DFT results

* tetragonal ZrCrN (space group P4/nmm): PBEsol (remark: without LO-TO splitting) maximum zone-center phonon frequency (no LO-TO splitting) 544 cm⁻¹
* tetragonal MgAg2SnS4 (space group I-42m): r²SCAN (remark: without LO-TO splitting) maximum zone-center phonon frequency (no LO-TO splitting) 341 cm⁻¹
* monoclinic LuWO4 (space group P2/c), (010)-plane biaxial strain: +1.6%: r²SCAN (remark: without LO-TO splitting) maximum zone-center phonon frequency (no LO-TO splitting) 821 cm⁻¹
* AuSbO4 (space group C2/c): r²SCAN (remark: without LO-TO splitting) maximum zone-center phonon frequency (no LO-TO splitting) 711 cm⁻¹
* Li2CdI4 (space group C2/m): LC-ωPBE (remark: without LO-TO splitting) maximum zone-center phonon frequency (no LO-TO splitting) 322 cm⁻¹
* orthorhombic ordered Ta0.75Nb0.25N (space group Pmm2): SevenNet-0 (machine-learned potential) (remark: without LO-TO splitting) maximum zone-center phonon frequency (no LO-TO splitting) 605 cm⁻¹
* trigonal Cd3Se2Te (space group P3m1), (0001)-plane biaxial strain: -1.5%: r²SCAN (remark: without LO-TO splitting) maximum zone-center phonon frequency (no LO-TO splitting) 199 cm⁻¹
* tetragonal Ir5Pt3 (space group P4/mmm): SevenNet-l3i5 (machine-learned potential) (remark: without LO-TO splitting) maximum zone-center phonon frequency (no LO-TO splitting) 175 cm⁻¹
* orthorhombic AuCuSb2 (space group Amm2): PBEsol (remark: without LO-TO splitting) maximum zone-center phonon frequency (no LO-TO splitting) 194 cm⁻¹
* tetragonal Sc3Pd2Ni (space group P4/mmm), under uniaxial strain of -2% in the [110] direction: r²SCAN (remark: without LO-TO splitting) maximum zone-center phonon frequency (no LO-TO splitting) 243 cm⁻¹
* monoclinic ordered ZnSnAs1.5Sb0.5 (space group C2): PBEsol (remark: without LO-TO splitting) maximum zone-center phonon frequency (no LO-TO splitting) 235 cm⁻¹
* tetragonal cadmium germanium nitride (space group I-42d): PBEsol (remark: without LO-TO splitting) maximum zone-center phonon frequency (no LO-TO splitting) 759 cm⁻¹
* Ta4N3 (space group I4/mmm), +0.8% uniaxial strain along [001]: PBEsol (remark: without LO-TO splitting) maximum zone-center phonon frequency (no LO-TO splitting) 625 cm⁻¹
* rhombohedral tungsten diboride (space group R-3m): PBEsol (remark: without LO-TO splitting) maximum zone-center phonon frequency (no LO-TO splitting) 923 cm⁻¹
* tetragonal Mo2Ag2Cu (space group I4mm), under uniaxial strain of +0.8% in the [001] direction: EAM (force field) (remark: doubtful: it relaxed to a cell whose proportions differ from the given one's by over 8%; without LO-TO splitting) maximum zone-center phonon frequency (no LO-TO splitting) 203 cm⁻¹
* tetragonal Sn4O5 (space group I4/m): PBEsol (remark: without LO-TO splitting) maximum zone-center phonon frequency (no LO-TO splitting) 376 cm⁻¹
* cubic TiNiCoAl (space group F-43m): r²SCAN (remark: doubtful: a missing or small moment may come from starting with too little spin, or none; without LO-TO splitting) maximum zone-center phonon frequency (no LO-TO splitting) 342 cm⁻¹
* tetragonal Hf2Nb2In (space group I4/mmm): PET-OMat-S (machine-learned potential) (remark: without LO-TO splitting) maximum zone-center phonon frequency (no LO-TO splitting) 223 cm⁻¹
* tetragonal Rb2SrMgBi2 (space group P-4m2): MACE-MPA-0 (machine-learned potential) (remark: without LO-TO splitting) maximum zone-center phonon frequency (no LO-TO splitting) 157 cm⁻¹
* cubic zinc peroxide (space group Pa-3): r²SCAN (remark: without LO-TO splitting) maximum zone-center phonon frequency (no LO-TO splitting) 882 cm⁻¹
* rhombohedral BaMg2Zn (space group R3m): MACE-MPA-0 (machine-learned potential) (remark: without LO-TO splitting) maximum zone-center phonon frequency (no LO-TO splitting) 234 cm⁻¹
* CuAu-type NbIr, (110)-plane biaxial strain: +0.8%: PET-OMAD-S (machine-learned potential) (remark: without LO-TO splitting) maximum zone-center phonon frequency (no LO-TO splitting) 203 cm⁻¹
* rhombohedral Li4SrSb2 (space group R-3m): PET-OMat-S (machine-learned potential) (remark: without LO-TO splitting) maximum zone-center phonon frequency (no LO-TO splitting) 375 cm⁻¹
* MgCd3Se3Te (space group P3m1): r²SCAN (remark: without LO-TO splitting) maximum zone-center phonon frequency (no LO-TO splitting) 286 cm⁻¹